First-principles data

[DD-r2SCAN] ZnO, substitutional Hf impurity at the Zn site, lowest-energy configuration for each charge state (remark: not checked against measurements): lowest principal value of the elastic dipole (positive if it expands the crystal) (charge +2, Fermi level at the valence band top) = 7.7 eV, middle principal value of the elastic dipole (positive if it expands the crystal) (charge +2, Fermi level at the valence band top) = 13.8 eV, highest principal value of the elastic dipole (positive if it expands the crystal) (charge +2, Fermi level at the valence band top) = 13.8 eV
[DD-r2SCAN] CuAu-type InGaAs2, As on the Ga site, atomically ordered alloy, global-minimum geometry for each charge state q (remark: not checked against measurements): lowest principal value of the elastic dipole (positive if it expands the crystal) (charge 0) = 3.9 eV, middle principal value of the elastic dipole (positive if it expands the crystal) (charge 0) = 5.5 eV, highest principal value of the elastic dipole (positive if it expands the crystal) (charge 0) = 5.5 eV